Q: What does r2SCAN give for the TiSi2-type Ge₂Ti(311) surface?
A: The work function is 4.32 eV.

Q: What does r2SCAN give for the Al₄IrPrSi₂(001) surface in P4/mmm?
A: The work function is 3.35 eV.

Q: What does PBEsol give for the Ni₃SiZr₂(11-20) surface in P6₃/mmc (no spin)?
A: The work function is 4.53 eV.

Task: estimate the r2SCAN result for the TiV₄W(310) surface in C2/m.
Answer: work function 4.58 eV

Q: What does r2SCAN give for the As₃Sc₄Se(01-18) surface in R-3m?
A: The work function is 3.66 eV.

Q: What does r2SCAN give for the MnPd₂Sn(211) surface in Fm-3m?
A: The work function is 4.38 eV.

Q: What does r2SCAN give for the MoW₆(11-20) surface in R-3?
A: The work function is 4.37 eV.

Task: estimate the r2SCAN result for the (112) surface of Sr2Pd3Sb2As in Immm.
Answer: work function 3.79 eV

Q: What does r2SCAN+rVV10 give for the BiCdLi(100) surface in Pnma?
A: The work function is 3.76 eV.

Q: What does r2SCAN give for the Co₂Ga₃(0001) surface in P-3m1?
A: The work function is 4.73 eV.

Task: estimate the r2SCAN result for the B₂Ru₅SiZr₂(100) surface in P4/mbm.
Answer: work function 4.05 eV

Q: What does r2SCAN give for the C₃O₂Y₈(221) surface in C2/m?
A: The work function is 2.54 eV.

Task: estimate the PBEsol result for the CGaTi₃(011) surface in Cmcm.
Answer: work function 3.82 eV

Q: What does LDA give for the CCr₂Si₂Th(001) surface in P4/mmm (no spin)?
A: The work function is 2.97 eV.

Task: estimate the r2SCAN result for the Nb₅Ni₄P₄(110) surface in I4/m (no spin).
Answer: work function 4.12 eV

Task: estimate the r2SCAN result for the (001) surface of Cu3Al in P4/nmm.
Answer: work function 3.99 eV

Task: estimate the r2SCAN+rVV10 result for the (100) surface of A15 Mo3Os in Pm-3n.
Answer: work function 4.59 eV

Q: What does r2SCAN give for the Pd₅Te(110) surface in C2/m?
A: The work function is 4.85 eV.

Task: estimate the r2SCAN result for the L12 Ir₃Pa(111) surface.
Answer: work function 4.35 eV

Q: What does r2SCAN give for the Be₂Er₃Ni₇(0001) surface in R-3m (no spin)?
A: The work function is 3.33 eV.

Q: What does r2SCAN give for the tetragonal Si₃Ta₅(411) surface?
A: The work function is 4.12 eV.

Q: What does r2SCAN give for the (10-12) surface of hexagonal Mn5Si3 in P63/mcm?
A: The work function is 4.38 eV.

Q: What does r2SCAN+rVV10 give for the BaLa₃Se₄(0001) surface in P6₃/mmc?
A: The work function is 2.53 eV.

Task: estimate the r2SCAN+rVV10 result for the Li₄Mg(01-15) surface in R-3m.
Answer: work function 3.50 eV

Task: estimate the r2SCAN result for the CoNiV₆(210) surface in Pm-3 (no spin).
Answer: work function 4.23 eV

Task: estimate the r2SCAN result for the AlHfZn₂(110) surface in P4/mmm.
Answer: work function 4.18 eV

Q: What does r2SCAN give for the Si₂Y₃(301) surface in P4/mbm?
A: The work function is 3.36 eV.

In the lab, the (111) surface of Ni (Fm-3m) shows a work function of 5.24 eV (single crystal, (111) face, recommended from several methods).
Q: What does r2SCAN give for the (111) surface of Ni in Fm-3m?
A: The work function is 4.88 eV.

Q: What does r2SCAN give for the NTi₃(11-23) surface in R-3c?
A: The work function is 4.04 eV.

Q: What does r2SCAN give for the Fe₇Ta₆ mu phase(10-14) surface?
A: The work function is 4.04 eV.

Q: What does r2SCAN give for the Mg₂RuZn₃(21-31) surface in R-3m?
A: The work function is 3.97 eV.

Task: estimate the r2SCAN result for the (11-1) surface of Sc4CN in P2/m.
Answer: work function 3.04 eV